DFT results

1. monoclinic Ca2 N2 Ni1 (space group C2/m): r2SCAN cell length a 10.71 angstrom, b-axis lattice constant 4.916 angstrom, c-axis length 6.788 angstrom, mass density 3.687 g/cm3, ⟨d_NN⟩ 2.043 angstrom, β (conventional cell) 122.7 °
2. monoclinic Ga3 In5 Sb8 (space group C2/m): r2SCAN cell length a 14.87 angstrom, b-axis lattice constant 8.369 angstrom, c-axis length 7.213 angstrom, mass density 6.891 g/cm3, ⟨d_NN⟩ 2.928 angstrom, β (conventional cell) 109.3 °
3. rhombohedral O8 Pt3 (space group R-3): r2SCAN cell length a 7.044 angstrom, c-axis length 8.194 angstrom, mass density 10.09 g/cm3, ⟨d_NN⟩ 1.950 angstrom, shortest bond length from O to its first coordination sphere 1.931 angstrom, longest center-to-vertex distance in the O coordination polyhedron 2.036 angstrom
4. hexagonal Al6 Au1 Cu1 La6 Si4 (space group P-62m): r2SCAN cell length a 7.259 angstrom, c-axis length 8.830 angstrom, mass density 5.638 g/cm3, ⟨d_NN⟩ 2.851 angstrom, shortest bond length from Al to its first coordination sphere 2.723 angstrom, longest center-to-vertex distance in the Al coordination polyhedron 2.881 angstrom
5. monoclinic Cd4 Hg1 S4 Te1 (space group Cm), biaxially strained by +0.8% in the (001) plane: HSE06 cell length a 14.24 angstrom, b-axis lattice constant 4.304 angstrom, c-axis length 10.41 angstrom, mass density 5.472 g/cm3, ⟨d_NN⟩ 2.587 angstrom, shortest bond length from S to its first coordination sphere 2.554 angstrom
6. tetragonal Be1 Mg1 O2 (space group I-42d): PBEsol cell length a 4.309 angstrom, c-axis length 7.814 angstrom, mass density 2.990 g/cm3, ⟨d_NN⟩ 1.747 angstrom
7. rhombohedral F6 In1 Rh1 (space group R-3): HSE06 cell length a 5.207 angstrom, c-axis length 14.08 angstrom, mass density 5.000 g/cm3, ⟨d_NN⟩ 1.987 angstrom
8. rhombohedral Mo1 S2 Se2 V1 (space group R3m), biaxially strained by -2.4% in the (0001) plane: r2SCAN+D3(BJ) cell length a 3.165 angstrom, c-axis length 37.84 angstrom, mass density 5.598 g/cm3, ⟨d_NN⟩ 2.400 angstrom, shortest bond length from S to its first coordination sphere 2.325 angstrom, longest center-to-vertex distance in the S coordination polyhedron 2.389 angstrom